At the a mean-field microkinetic model on RPBE//rev-vdW-DF2 (worse than guessing on published processes) level, thermally activated (plasma-free) ALD of CoSi₂ on CoSi₂(111) with Si termination, half-cycles in the order Co(CH₂CHCH₂)(CO)₃, SiH₃CH₃ (doses: 10 Pa for 2 s then 100 Pa for 10 s, with 5 s purges) (remark: this model missed its lab check; growth from the precursor alone may be false; the model has no sink for the precursor's carbon, so any that stays limits growth; no growth of CoSi2; that may be false, as this functional puts deposition too far uphill) shows a net Co growth per cycle (100 °C) of 0.00 atoms/nm², a net Si growth per cycle (100 °C) of 0.00 atoms/nm², a net Co growth per cycle (200 °C) of 0.00 atoms/nm², a net Si growth per cycle (200 °C) of 0.00 atoms/nm², a net Co growth per cycle (300 °C) of 0.00 atoms/nm² and a net Si growth per cycle (300 °C) of 0.00 atoms/nm².
According to a mean-field microkinetic model on RPBE//rev-vdW-DF2 (worse than guessing on published processes), thermal ALD of CoSi on Co/Si-terminated CoSi(100) using Co(CH₂CHCH₂)(CO)₃ and then Si₂H₆ (doses: 10 Pa for 2 s then 100 Pa for 10 s, with 5 s purges) (remark: this model missed its lab check; growth from the precursor alone may be false; the model has no sink for the precursor's carbon, so any that stays limits growth; self-limited growth, off the film's composition; growth that counts as self-limited may still rise with the dose) has a net Co growth per cycle (400 °C) of 0.25 atoms/nm² and a net Si growth per cycle (400 °C) of 0.51 atoms/nm².
According to a mean-field microkinetic model on RPBE//rev-vdW-DF2 (worse than guessing on published processes), ABC-type thermal ALD of Co on Co(0001) (A = Co(CO)₃(NO), B = NH₃, C = H₂) (doses: 10 Pa for 2 s then 100 Pa for 10 s then 100 Pa for 10 s, with 5 s purges) (remark: this model missed its lab check; the model has no sink for the precursor's carbon, so any that stays limits growth; no growth of Co; that may be false, as this functional puts deposition too far uphill; not yet steady) has a net Co growth per cycle (100 °C) of 0.00 atoms/nm².